Computed values

Task: estimate the DFT (r2SCAN) result for Cu2Ag3F7 (No. 65).
Answer: magnetic moment per atom 0.00 μB/atom

Q: What does DFT (r2SCAN) give for rubidium tetrafluoroaluminate (No. 127)?
A: The magnetic moment per atom is 0.00 μB/atom.

Q: What does r2SCAN+rVV10 give for MnZrPO (No. 129)?
A: The magnetic moment per atom is 0.00 μB/atom.

Q: What does r2SCAN+rVV10 give for BePbO2 (No. 29)?
A: The magnetic moment per atom is 0.00 μB/atom.

Task: estimate the DFT (r2SCAN) result for AlAuLu (No. 62).
Answer: magnetic moment per atom 0.00 μB/atom

Task: estimate the DFT (r2SCAN) result for vanadium monoxide (No. 221).
Answer: magnetic moment per atom 0.04 μB/atom

Measurements on Fe3O4 (Fd-3m) find a saturation moment per atom of 0.6 μB (spinel).
Task: estimate the DFT-PBE result for magnetite (ferrosoferric oxide).
Answer: magnetic moment per atom 0.57 μB/atom

Q: What does r2SCAN+rVV10 give for Li4BN5 (No. 65)?
A: The magnetic moment per atom is 0.00 μB/atom.

Q: What does DFT (r2SCAN) give for ZnFeCsAs2 (No. 51)?
A: The magnetic moment per atom is 0.00 μB/atom.

Q: What does r2SCAN+rVV10 give for thallium cadmium chloride (No. 123)?
A: The magnetic moment per atom is 0.00 μB/atom.

Task: estimate the DFT (r2SCAN) result for NaCuMoO5H (No. 62).
Answer: magnetic moment per atom 0.00 μB/atom

Task: estimate the DFT (r2SCAN) result for Rb5K2Pb8 (R-3m).
Answer: magnetic moment per atom 0.06 μB/atom